{"compound": "H₂O on the bare copper (100) surface", "system": "adsorbed as the whole molecule, 0.99 per square nanometre", "method": "vdW-DF2", "remark": "the same calculation in r2SCAN+rVV10 missed its lab check", "adsorption energy (negative if bound) [eV]": -0.27}
{"compound": "freestanding (100)-oriented tetragonal Hf₀.₅Zr₀.₅O₂ (P42/nmc) thin film with a thickness of 8 cation layers", "system": "uncapped, strained +1.5% along both in-plane axes, Hf and Zr each occupying every other cation plane, face indexed on a 3.6 × 3.6 × 5.2 Å lattice", "method": "r2SCAN on r2SCAN+rVV10 geometries", "remark": "not checked against measurements; the film left that phase as it relaxed, and what it became depends on the search", "excess energy per surface area (mean of both faces, relative to the equally strained crystal) [J/m²]": 1.322, "energy relative to the bulk monoclinic (P21/c) phase without strain [meV per cation]": 514.4, "magnitude of the difference between its faces' vacuum levels [eV]": 0.00}
{"compound": "Si substituting for Mo at the coincidence interface of tetragonal MoSi2(110) with TiN(001)", "system": "one antisite atom per 1.06 nm², 6:12 coincidence of surface cells, 1.7° rotation, TiN strained by 2.7% and -3.8%", "method": "RPBE", "remark": "the same calculation in r2SCAN missed its lab check; an idealized interface, with no sites tried inside the TiN", "Rice-Wang change in the work of separation per antisite atom (negative if embrittling) (antisite atom on the TiN fracture surface) [eV]": 0.35}
{"compound": "(0001) face of bare ruthenium", "system": "ordered monolayer of the alcohol C18H38O (R-OH → RO* + ½ H2, R = octadecyl), coverage 4.54 molecules nm⁻², 2 per surface cell", "method": "rev-vdW-DF2", "number of gauche bonds in the tails [per cell]": 0, "mean number of bonds to the surface [per molecule]": 2.5, "mean bond length from the molecule's O to the surface's Ru [Å]": 2.17}
{"compound": "α-cristobalite SiO2(101) with 4.9 single silanols per nm²", "system": "C atom (bonded to H, 2 C and Y; one of 15 alike) of intact adsorbed YCp3, coverage 0.61 per nm²", "method": "r2SCAN ΔSCF on r2SCAN+rVV10 geometries", "remark": "its lab check passed, but had no case like this", "core-level C 1s binding energy (from the vacuum level of the adsorbate-free surface, calibrated to one measured line) [eV]": 289.11}
{"compound": "Ca+V co-substituted AlN in the zinc blende structure (cation site fractions: Ca 25%, V 12.5%)", "system": "fully relaxed Al₃₀Ca₁₂V₆N₄₈ supercell, one special quasi-random structure", "method": "DFT-LDA", "remark": "not checked against measurements", "energy relative to the rock salt phase [meV per formula unit]": -83.9}
{"compound": "free-standing (101)-oriented anatase TiO₂ film (I41/amd, 4 cation layers thick)", "system": "pristine surfaces, ε_biaxial = +2%", "method": "PBEsol on r2SCAN+rVV10 geometries", "remark": "not checked against measurements; these methods wrongly put other TiO2 phases below rutile", "energy relative to the bulk rutile (P42/mnm) phase without strain [meV per cation]": 158.1, "energy of the equally strained crystal that it was cut from relative to the bulk rutile (P42/mnm) phase without strain [meV per cation]": -39.9}
{"compound": "hexagonal lanthanum oxide", "space_group": "#164", "system": "Br on the O site, site 1a, first shell 6 × La and 6 × O at 2.94 Å on average, μi = μi(elemental)", "method": "hybrid DFT (HSE06)", "remark": "a lower state may be missing; not checked against measurements", "formation energy with Fermi level in mid gap [eV]": 2.45, "most stable charge with Fermi level in mid gap [e]": 1, "formation energy with Fermi level at valence band top (charge +1) [eV]": -0.18}
{"compound": "a-Al₂O₃ with an OH site density of 7.2 sites/nm²", "system": "reaction O-H* + MoO2Cl2 → O-MoO2Cl* + HCl at a full inhibitor layer of trichloro(propyl)silane (bound by Si(nPr)Cl3 + H* → SiC3H7Cl2* + HCl; 2.7 per nm²), less one molecule per cell,, supercell area 1.11 nm², p_gas = 10 Pa", "method": "transition-state theory on rev-vdW-DF2//r2SCAN+rVV10", "remark": "not checked against measurements; a higher saddle may lie on the way; one patch of a glass that a learned potential made; the slab has a lower form; with estimated vibrations", "log10 of the net rate per site in s⁻¹, ignoring competing reactions (250 °C)": 1.4, "log10 of the net rate per site in s⁻¹, ignoring competing reactions (400 °C)": 0.8, "log10 of the net rate per site in s⁻¹, ignoring competing reactions (550 °C)": 0.4}
{"compound": "reaction Mo((CH3)3CN)2(N(CH3)2)2* → Mo((CH3)3CN)2(CH3NCH2)(N(CH3)2)* + H* on Si-terminated tetragonal MoSi2(112)", "method": "rev-vdW-DF2", "remark": "the surface itself rearranges; the barrier may be far too high, as the path may not begin at the reactant's lowest pose", "C-H distance in the transition state (breaking bond) [Å]": 1.62, "magnitude of the transition state's imaginary frequency (rigid slab) [cm-1]": 656, "net Bader charge on the adsorbate in the transition state [e]": -2.06, "zero-point correction to the forward barrier [eV]": -0.10}
{"compound": "metal–insulator–metal stack of o-Hf₀.₅Zr₀.₅O₂ with W(001) as both electrodes", "system": "W atom (bonded to 1 O at 2.04 Å and 8 W at 2.60 to 3.27 Å; in the electrode's outer plane that the polarization points towards) in a stack", "method": "r2SCAN ΔSCF", "remark": "atoms' shifts narrowly missed their lab check; one small model of the interface", "core-level W 4f7/2 binding energy (from the Fermi level, calibrated to one measured line) [eV]": 31.25, "core-level W 4f binding-energy shift (relative to the mean line inside the electrode) [eV]": 0.28}
{"compound": "a-InGaZnO₄ with an OH site density of 6.9 sites/nm²", "system": "reaction MoO2Cl2 → MoO2Cl* + Cl* at a full inhibitor layer of aniline (bound by aniline + OH* → C6H6N* + H2O; 4.3 per nm²), less one molecule per cell,, slab cell with a surface area of 1.16 nm²", "method": "r2SCAN+rVV10", "remark": "one patch of a glass that a learned potential made; the slab has a lower form", "reacting Mo-O distance at the transition state [Å]": 2.82, "reacting Cl-Zn distance at the transition state [Å]": 3.07, "reacting Mo-Cl distance at the transition state [Å]": 2.42}
{"compound": "amorphous phase of In-Ga-Zn-O with 5:1:3 cation stoichiometry", "system": "O atom (bonded to 2 In and 1 Ga; 3.67 Å from the defect) at an O vacancy holding one H (charge -1; as H on metal; the missing O was bonded to 1 Ga and 2 Zn; nearest metals Zn at 2.0 Å, Zn at 2.0 Å, Ga at 2.1 Å, In at 2.6 Å and Ga at 3.3 Å)", "method": "HSE06 on r2SCAN geometries", "remark": "such values missed their lab check; a learned potential made the glass; metals trap two of the electrons, and in HSE06 such forms are almost never as stable as charge +1", "quadrupole coupling C_Q of ¹⁷O [MHz]": 4.85}
{"compound": "gaseous HCNH", "system": "name: iminomethyl radical", "method": "ωB97M-V//ωB97X-D3(BJ)", "C 2p share of the orbital emptied by vertical ionization [%]": 48, "N 2p share of the orbital emptied by vertical ionization [%]": 27, "C 2s share of the orbital emptied by vertical ionization [%]": 11, "H 1s share of the orbital emptied by vertical ionization [%]": 6, "share of the orbital emptied by vertical ionization that lies outside the free atoms' occupied shells [%]": 5, "root-mean-square radius of the orbital emptied by vertical ionization [Å]": 1.4}
{"compound": "michenerite (PdBiTe)", "system": "crystal structure from r2SCAN", "method": "HSE06 + Boltzmann transport with a constant mean free path", "remark": "not checked against measurements; without dispersion, so weakly bound layers or chains may lie too far apart", "transverse orbital magnetoresistance Δρ/ρ (averaged over three axes, with field times mean free path at 100 T nm) [%]": 1.8, "transverse orbital magnetoresistance Δρ/ρ (averaged over three axes, with field times mean free path at 1000 T nm) [%]": 66, "longitudinal orbital magnetoresistance Δρ/ρ (averaged over three axes, with field times mean free path at 100 T nm) [%]": 1.1, "longitudinal orbital magnetoresistance Δρ/ρ (averaged over three axes, with field times mean free path at 1000 T nm) [%]": 32}
{"compound": "amorphous In-Ga-Zn oxide (In:Ga:Zn = 1:1:2)", "system": "interstitial H (charge 0; as H on metal; nearest metals Zn at 1.6 Å, Zn at 2.1 Å, Zn at 2.8 Å, Zn at 3.2 Å and In at 3.3 Å)", "method": "LAK on r2SCAN geometries", "remark": "not checked against measurements; a learned potential made the glass; the structure isn't a minimum in HSE06; this form is never the stable one in HSE06", "standard deviation of the whole ESR pattern from In, Ga and H hyperfine splittings [mT]": 13.5, "standard deviation of the whole ESR pattern from In, Ga and H hyperfine splittings (without the nucleus that adds most) [mT]": 5.0, "participation ratio of the spin (as a share of a cell of about 160 atoms)": 0.047}
{"compound": "β-Si3N4(0001) with 6.0 NH2 and 6.0 NH per nm²", "system": "band of the C-H stretch of CH3 bonded to N (the higher in wavenumber of 2 such; 2 modes per cell) at the reacting site after the step N-H* + SiMe2(NMe2)2 → N-SiMe2(NMe2)* + HNMe2, 1.5 nm² cell", "method": "DFT (PBEsol)", "remark": "not checked against measurements; the product may have lower forms; rough, from few k-points", "infrared intensity (per cell, summed over both in-plane directions) [km/mol]": 110}
{"compound": "Ti on Hf's site in a stack of monoclinic HfO₂(010) between TiN(001) electrodes with 3.7 more O per nm²", "system": "within the monoclinic HfO₂ layer, d = 10.6 Å from the electrode's outermost plane, interface 2, 7 O neighbours, 9.4×10¹³ cm^-2", "method": "LAK", "remark": "one site in one model; not checked against measurements", "formation energy at the electrode's Fermi level (against hcp Ti and hcp Hf) [eV]": 1.61}
{"compound": "NiSi", "space_group": "Pnma", "system": "antisite disorder, long-range order parameter 0.75, where 1 is ordered and 0 random", "method": "r2SCAN on PBEsol geometries", "remark": "the lattice partly rebuilt itself on relaxing; a cell changed shape, which a film might not allow; not fully relaxed", "density of states at the Fermi level [states/(eV atom)]": 0.33, "energy above the perfect crystal [eV/atom]": 0.172}
{"compound": "bare buckled-dimer Si(100), p(2×2) cell, following HCl adsorption to 6.8 × 10¹⁴ molecules cm⁻²", "system": "A = 1.18 nm² per surface cell", "method": "r2SCAN+rVV10", "remark": "a rebuilt layer, which a real surface needn't reach; this method missed its lab check on level shifts", "highest occupied level of the slab (relative to vacuum) [eV]": -6.08, "lowest unoccupied level of the slab (relative to vacuum) [eV]": -4.46}
{"compound": "unsupported 3-cation-layer (111) slab cleaved from ferroelectric o-ZrO₂ (Pca21)", "system": "P ∥ c, 4 H₂O(ads) per face, 46 Å² cell", "method": "r2SCAN+rVV10", "remark": "not checked against measurements", "spacing between cation layers 1 and 2 (counted from the polarization's positive face) [Å]": 2.999, "spacing between cation layers 2 and 3 (counted from the polarization's positive face) [Å]": 2.968}
{"compound": "dissociative (e,2e) reaction of gas-phase SiH₂Br₂ leading to neutral SiHBr₂ and the H⁺ ion", "method": "ωB97M-V//ωB97X-D3(BJ)", "remark": "not checked against measurements", "thermochemical threshold energy at 0 K [eV]": 17.27}
{"compound": "the gas-phase abstraction SiH(CH3)3 + OH → SiH(CH2)(CH3)2 + H2O", "method": "PBE0-D3(BJ)//ωB97X-D3(BJ)", "remark": "the same calculation in ωB97M-V missed its lab check on activation energies", "activation enthalpy at 298 K (from separated reactants, doublet path) [kJ/mol]": -13.8}
{"compound": "Sn in place of one Ru atom 1.3 Å below the Al-terminated RuAl(100) surface", "method": "BEEF-vdW on rescaled rev-vdW-DF2 geometries", "remark": "the same calculation in rev-vdW-DF2 missed its lab check on pure metals; metastable, as the impurity lies lower away from the site", "substitution energy (Sn taken from solid α-Sn, Ru returned to solid Ru) [eV]": 2.61, "segregation energy (from the like site 4.3 Å deep, negative if this site is favored) [eV]": 1.27}
{"compound": "gas-phase dissociative ionization e⁻ + BMe(NH2) → BMe + NH2⁺ + 2 e⁻", "method": "B2GP-PLYP-D3(BJ)//ωB97X-D3(BJ)", "remark": "not checked against measurements", "thermochemical threshold energy at 0 K [eV]": 15.72}
{"compound": "InAs (indium arsenide)", "space_group": "#186", "system": "(0001) extrinsic stacking fault", "method": "DFT (r2SCAN)", "remark": "not checked against measurements", "fault energy [mJ/m²]": -44.7, "fault energy before relaxation [mJ/m²]": -43.8}
{"compound": "decomposition of adsorbed Al(CH₃)Cl₂ to adsorbed AlCl₂ and adsorbed CH₃ on the Rh(111) surface", "method": "RPBE//rev-vdW-DF2", "activation barrier from the adsorbed reactant [eV]": 0.13, "energy of the transition state relative to the gas-phase reactant [eV]": -0.71}
{"compound": "perovskite BaSnO3", "system": "stress-free, space group Pm-3m", "method": "r2SCAN+rVV10", "remark": "not checked against measurements", "mean bond length of Ba [Å]": 2.914, "shortest bond of Ba [Å]": 2.914, "effective coordination number of Ba": 12.0, "largest displacement of Ba from its ideal site [Å]": 0.00, "mean bond length of Sn [Å]": 2.060, "shortest bond of Sn [Å]": 2.060}
{"compound": "gas-phase dissociation ZrCp(NMe2)2 → ZrCp(NMe2) + NMe2", "method": "ωB97M-V//ωB97X-D3(BJ)", "remark": "not checked against measurements", "bond dissociation energy at 0 K [eV]": 3.88}
{"compound": "Cl on Se's site beside Cl on Se's site in the same plane in free-standing monolayer 2H-WSe2", "method": "hybrid DFT (HSE06)", "remark": "such values missed their lab check", "transition level above valence band (0/-1) [eV]": 1.86, "transition level below conduction band (0/-1) [eV]": 0.22, "transition level relative to the vacuum level (0/-1) [eV]": -3.62}
{"compound": "Si–N scission of a water-solvated silicon nitride cluster (Si(OH)₃-NHSi(OH)₃) by HF in combination with the H₃O⁺ cation", "system": "3 extra explicit H2O, [preassociated etchant] = 1 M, associative mechanism", "method": "ωB97M-V/SMD//B3LYP-D4", "remark": "this method missed its lab check", "Gibbs energy of the reactant complex relative to the separated reactants (25 °C) [kJ/mol]": 18.6, "Gibbs energy of the intermediate relative to the separated reactants (adduct, 25 °C) [kJ/mol]": -30.0, "Gibbs energy of the second transition state relative to the separated reactants (Si-N breaks, 25 °C) [kJ/mol]": -6.3, "Gibbs energy of the product complex relative to the separated reactants (25 °C) [kJ/mol]": -75.3}
{"compound": "the gas-phase dissociation CrO2H(OiPr)⁻ → Cr(O)H(OiPr) + O⁻", "method": "ωB97M-V//ωB97X-D3(BJ)", "remark": "not checked against measurements; the double hybrid and the other functionals disagree", "dissociation energy at 0 K [eV]": 5.63}